Simulation summary

transition-state theory on optB88-vdW//r2SCAN+rVV10 gives RuO4 adsorbed on a full inhibitor layer of butyltrihydroxysilane (bound by Si(nBu)(OH)3 → SiC4H11O3* + H*; 2.8 per nm²) on SiOCH model surface of methylated a-SiO₂ (2.8 Si-CH₃/nm², 1.4 OH/nm²) (slab cell with a surface area of 1.45 nm²) (remark: not checked against measurements; one patch of a glass that a learned potential made; the slab may have a lower form; with estimated vibrations) an Arrhenius E_des for intact molecular desorption at 250 °C of 0.49 eV, a log10 of the molecular desorption rate constant in s⁻¹ at 150 °C of 9.6, a log10 of the molecular desorption rate constant in s⁻¹ at 250 °C of 10.7 and a log10 of the molecular desorption rate constant in s⁻¹ at 350 °C of 11.5.
HSE06-D3//r2SCAN+rVV10 gives CoCp(CO)2 adsorbed on amorphous InGaZnO4 with 6.9 OH per nm² (adsorbed as the whole molecule, 0.86 per square nanometre) (remark: not checked against measurements; one small patch, and a learned potential made the glass; the surface is metastable, as it has a lower form) an electronic adsorption energy ΔE_ads, exothermic negative of -0.91 eV.
DFT (PBEsol) predicts that P21/c ZrO₂ with 18.8% of the cations replaced by Ge (zero stress, one Zr₂₆Ge₆O₆₄ special quasirandom structure (SQS)) (remark: not checked against measurements; the monoclinic phase is strongly distorted) has a short lattice constant of the pseudocubic cell of 5.071 Å, a pseudocubic lattice parameter bpc, with apc ≤ bpc ≤ cpc of 5.077 Å and a long-axis lattice parameter of the pseudocubic cell of 5.361 Å.
harmonic transition-state theory on rev-vdW-DF2 gives the elementary step Al(CH₃)₂I* + * → Al(CH₃)I* + CH₃* on Mo(110) (remark: this method missed its lab check on barriers; an adsorbate has partly split; a pose with a barely broken bond is lower; no saddle was found on the path; a reactant or product has no intact minimum; further bonds break past the saddle) a log10 of the site-normalized backward rate constant in s⁻¹ at unit coverages, 300 °C of -9.1.
r2SCAN meta-GGA predicts that a Zn atom (bonded to 4 O; 2.60 Å from the defect) at an O vacancy holding two H (charge +2; as one H on metal and a hydroxyl; the missing O was bonded to 3 Ga; nearest metals Ga at 1.8 Å, Ga at 1.9 Å, Ga at 2.2 Å, Ga at 3.4 Å and Ga at 3.7 Å) in amorphous Ga-Zn-O with Ga:Zn = 5:1 (remark: such values missed their lab check; a learned potential made the glass) has a ⁶⁷Zn quadrupole coupling constant (C_Q) of -25.1 MHz and a ηQ of 0.58.
HSE06 hybrid DFT predicts that interstitial oxygen (Oᵢ) in m-hafnium oxide (charge -1, spin 1/2, about C1 symmetry, nucleus: O with 3 Hf at 2.05 to 2.10 Å, 4.44 Å from the atom with the most spin) (remark: this charge is never the stable one) has a ¹⁷O principal hyperfine coupling constant (smallest in magnitude) of -1.92 MHz, an oxygen-17 hyperfine interaction tensor eigenvalue with the middle absolute value of -2.06 MHz, an oxygen-17 hyperfine interaction tensor eigenvalue farthest from zero of -10.8 MHz and an A_iso^core(¹⁷O) of 2.29 MHz.
harmonic transition-state theory on optB88-vdW//rev-vdW-DF2 predicts that surface decomposition of SiF₂* to SiF* + F* on the Si termination of CoSi₂(111) (remark: the same calculation in rev-vdW-DF2 missed its lab check on barriers) has a log10 of the rate constant of the forward reaction in s⁻¹ at 200 °C of 1.8, a log10 of the rate constant of the forward reaction in s⁻¹ at 300 °C of 3.7, a log10 of the rate constant of the forward reaction in s⁻¹ at 400 °C of 5.0, a log10 of the site-normalized backward rate constant in s⁻¹ at unit coverages, 300 °C of 7.4 and a common logarithm of the reaction probability per molecule striking the surface from the gas at 300 °C of 0.0.
r2SCAN-D4//ωB97X-D3(BJ) predicts that dissociative electron capture by gaseous BH(OH₂) to give B(OH₂) + H⁻ (remark: not checked against measurements; a structure keeps a stray imaginary mode; the neutral has a lower form) has an Eth (thermochemical, 0 K) of 2.77 eV.
HSE06-D3(BJ)//r2SCAN+rVV10 with a CCSD(T) cluster correction gives the etch step (*Si)2(*SiH)SiCl + Cl2(g) → (*Si)2SiCl2 + *SiHCl (Cl2 breaking the Si-Si dimer bond) on Si(100) 2×1 with both atoms of every dimer bearing one H (A = 1.18 nm² per surface cell) (remark: r2SCAN+rVV10 missed its lab check on barriers; a lower path may exist) an intrinsic barrier from the adsorbed state of 0.80 eV, an energy of the transition state relative to the isolated reactants of 0.51 eV, a reverse activation energy of 3.96 eV and a max_(i<j) (Ej − Ei) along the reaction path of 0.80 eV.
transition-state theory on optB88-vdW//r2SCAN+rVV10 predicts that H2 adsorbed on amorphous Si3N4 with 4.3 NH2 and 4.3 NH per nm², carrying the product of Mo(CO)6 → Mo(CO)5* + CO (at a gas pressure of 10 Pa, in a 1.16 nm² simulation cell) (remark: not checked against measurements; one patch of a glass that a learned potential made; the slab has a lower form) has a log10 of the equilibrium fractional coverage of the molecular (non-dissociated) precursor state at 250 °C, ignoring its reactions of -7.2.
RPBE//r2SCAN+rVV10 predicts that the reaction OctPO3H2 → C8H18O3P* + H* (by O-H scission; OctPO3H2 = octylphosphonic acid) on bare W(110) slab (slab cell with a surface area of 1.48 nm²) (remark: r2SCAN+rVV10 missed its lab check on barriers; crowded by its periodic images) has a transition-state energy relative to the adsorbed state of 0.27 eV and an apparent barrier (transition state vs. separated reactants) of 0.15 eV.
LAK on r2SCAN geometries gives an O atom (of a hydroxyl; neighbours In at 2.13 Å (which has 5 O), Zn at 2.16 Å (4 O), In at 2.22 Å (5 O); H at 0.976 Å; 0.98 Å from the defect) at interstitial H (charge +1; as a hydroxyl; nearest metals In at 2.6 Å, In at 2.7 Å, Zn at 2.9 Å, In at 3.2 Å and In at 3.3 Å) in non-crystalline In–Ga–Zn oxide with [In]:[Ga]:[Zn] = 4:2:3 (remark: such values missed their lab check; a learned potential made the glass) a ¹⁷O C_Q of -6.18 MHz and a ηQ of 0.36.
DFT (PBEsol) gives the hcp Ru Σ13 (314̄0)[0001] symmetric tilt grain boundary containing P (1 solute atom per 0.83 nm²) (remark: the same calculation in r2SCAN missed its lab check) an E_seg,min (from a bulk Ru substitutional site, negative if bound) of -2.23 eV.
detailed balance with unit sticking on optB88-vdW//rev-vdW-DF2 predicts that CH3 adsorbed on Al-terminated γ-TiAl(110) (remark: the same calculation in rev-vdW-DF2 missed its lab check on binding energies) has a log10 of the rate constant for desorption in s⁻¹ at 200 °C of -3.7, a log10 of the rate constant for desorption in s⁻¹ at 300 °C of -0.4 and a log10 of the rate constant for desorption in s⁻¹ at 400 °C of 1.8.
RPBE//rev-vdW-DF2 predicts that BH₂N(C(CH₃)(NCH(CH₃)₂))(CH(CH₃)₂)* → iPr-amd* + BH₂* on Cu(111) (iPr-amd: N,N'-diisopropylacetamidinate) (remark: not checked against measurements) has a reaction energy E_rxn, non-interacting separate adsorbates of 1.03 eV.
RPBE//rev-vdW-DF2 predicts that the surface reaction SiBrI_ads → SiBr_ads + I_ads on C54-type TiSi₂(131) terminated by both Si and Ti atoms (axis convention a < b < c) (remark: not checked against measurements; a bond is so stretched that an adsorbate may be little more than its pieces) has a reaction energy E_rxn, non-interacting separate adsorbates of 0.36 eV.
ωB97M-V//ωB97X-D3(BJ) predicts that the gas-phase dissociative ionization e⁻ + TiCl3(NEtMe) → TiCl3 + NEtMe⁺ (rearranged) + 2 e⁻ (remark: not checked against measurements) has an Eth (thermochemical, 0 K) of 8.09 eV.
ωB97M-V/C-PCM//B3LYP-D4 gives the aqueous reaction H2O + Te(GeH3)(GeH2OH) → TeH(GeH3) + GeH2(OH)2 (undissociated molecules at 1 mol/L in pure water, no explicit solvent) (remark: checked against only a few measurements) a G(products) − G(reactants) at 25 °C of 15.9 kJ/mol.
HSE06-D3(BJ)//r2SCAN+rVV10 with a CCSD(T) cluster correction predicts that the reaction SnCl2(g) + H* → SnHCl2* (insertion in a surface bond) at a surface Ge atom next to Ge on H-covered Si(001)-2×1 (2.36 nm² cell) (remark: not checked against measurements) has a pre-reaction adsorption energy (negative = energetically favorable) of -0.69 eV and a ΔE_rxn (separated reactants → product) of -0.70 eV.
r2SCAN-D4//PBE0-D3(BJ) predicts that the gas-phase reaction CHCCHCHCCH → CHCCHCCCH + H has a reaction enthalpy at 298 K of 391.7 kJ/mol.
rev-vdW-DF2 gives CH₃NCH₂ surface species on a TaSi₂(101̄2) slab with silicon termination (remark: this method missed its lab check) an adsorbate binding energy (negative = attractive) of -1.94 eV and a formation energy taking CH₄(g), NH₃(g) and H₂(g) as reference states of 1.17 eV.
HSE06 + Boltzmann transport with a constant relaxation time gives La₂Ru₃Ge₅ (Ibam) (structure optimized with r2SCAN, axes chosen so that b > a > c) (remark: the same calculation in r2SCAN missed its lab check on Hall coefficients for a constant mean free path; so anisotropic that a polycrystal's value can lie far from the mean) an initial slope dρ_H/dB of the ordinary Hall resistivity for B ∥ a at 295 K (negative if electron-like) of 16.0 ×10⁻¹⁰ m³/C, an ordinary RH (B ∥ b, B → 0, 295 K) of 42.0 ×10⁻¹⁰ m³/C, a weak-field ordinary Hall constant at 295 K for a c-axis field (positive if hole-like) of -5.96 ×10⁻¹⁰ m³/C and an orientation-averaged normal Hall coefficient at 295 K (low field, negative for n-type conduction) of 17.4 ×10⁻¹⁰ m³/C.
r2SCAN+rVV10 with HSE06 band edges gives boron substituting for germanium (B_Ge) in α-germanium telluride (chemical potentials referenced to the elemental phases) (remark: not checked against measurements) a formation energy (EF = Eg/2) of 2.31 eV and a ground-state defect charge for EF − EV = Eg/2 of 0.00 e.
PBE0-D3(BJ)//ωB97X-D3(BJ) predicts that the gas-phase dissociative ionization e⁻ + ZnMe(SH) → ZnMe + SH⁺ + 2 e⁻ (remark: not checked against measurements) has an Eth (thermochemical, 0 K) of 14.00 eV.
HSE06 hybrid DFT predicts that a Ge atom (bonded to 1 H at 1.51 Å and 3 O at 1.75 to 1.77 Å; 5.9 Å into the amorphous GeO2 from the interface) in a stack of GeO₂/Ge(111) (remark: one small model of the interface) has a ground-state IAO charge of Ge of 1.41 e.
rev-vdW-DF2 gives the reaction 3 Ir(CH2CHCH2)3(g) + 5 SiH4(g) → Ir3Si5(s) + 9 CH3CHCH2(g) + 11/2 H2(g) (remark: this method missed its lab check, putting depositions too far uphill) a ΔEel for the reaction of -12.60 eV, a ΔG_rxn (200 °C, each gas at 1 bar) of -17.15 eV, a ΔG_rxn (300 °C, each gas at 1 bar) of -18.17 eV and a ΔG_rxn (400 °C, each gas at 1 bar) of -19.18 eV.
PBEsol (partly with r2SCAN force constants) + T-matrix and Boltzmann transport predicts that B-site Cu in BN (boron nitride) (F-43m) (charge -2, no free-carrier scattering, 1e20 defects/cm³) (remark: the same calculation in r2SCAN missed its lab check on dopants that give free carriers; the defect's scattering is probably a little low; from a small supercell, whose images affect the defect strongly) has a lattice thermal conductivity κL at 300 K including only the force-constant perturbation of the defect of 476 W/m-K.
LC-ωPBE-D3(BJ)/SMD//B3LYP-D4 predicts that H₃PO₄-facilitated water attack on cluster-modeled SiCN (Si(CH₃)₂(NH₂)-NHSiH₃) with Si-N bond rupture in an aqueous medium (explicit solvation by 3 further H2O, 1 mol dm⁻³ etchant, by an associative mechanism) (remark: this method missed its lab check) has a free energy of the pre-reaction complex with respect to the isolated reactants at 25 °C of -25.2 kJ/mol, a ΔG_TS1 relative to the sum of the isolated reactants (Si–O bond making, T = 25 °C) of 15.2 kJ/mol, a ΔG of the first intermediate (adduct) vs. separated reactants at 25 °C of -0.1 kJ/mol, a ΔG(TS2, 2 H transfers) vs. separated reactants at 25 °C of 14.0 kJ/mol, a G(INT2, adduct) − G(separated reactants) at 25 °C of -35.7 kJ/mol and a Gibbs free energy of TS3 (Si-N bond cleavage) relative to the separated reactants at 25 °C of -20.8 kJ/mol.
r2SCAN+rVV10 predicts that rs-AlN with 16.7 cation% Ca and 16.7 cation% Si (zero stress, one Al₃₂Ca₈Si₈N₄₈ special quasirandom structure (SQS)) has a cell volume per cation of 19.18 Å3.
RPBE on rescaled r2SCAN geometries gives an interstitial hydrogen atom (Hᵢ) in scandium trialuminide (Pm3̄m) (ground-state site, H source gas: H₂) (remark: not checked against measurements) a solution energy without ZPE correction of 0.81 eV and a solution energy including r2SCAN zero-point energy of 0.86 eV.
r2SCAN on HSE06 geometries predicts that chlorine substituting for oxygen (Cl_O) in monoclinic zirconia (P2₁/c) (charge 0, spin 1/2, on the O site with 3 Zr at a mean 2.09 Å, about C1 symmetry, nucleus: Zr with 6 O at 2.10 to 2.27 Å and 1 Cl at 2.44 Å, with the most spin) (remark: hardly checked against measurements for such a metal; much of the isotropic part may be the PAW potential's error; the isotropic part is numerically unsure by about 3 MHz; the orbital term is left out, and may be large; the isotropic part lacks core polarization; in a test radical the isotropic part was over 25% off the all-electron value) has a ⁹¹Zr Fermi contact term A_iso of 48.9 MHz.
r2SCAN meta-GGA predicts that Mg3FeAl9Si5 (P-62m) (r2SCAN structure) has a ρ₀λ product along a (constant mean free path approximation) of 29.7 ×10⁻¹⁶ Ω m², a ρλ along the c axis at constant λ of 30.1 ×10⁻¹⁶ Ω m² and a ρλ product (constant mean free path, from the direction-averaged conductivity) of 29.9 ×10⁻¹⁶ Ω m².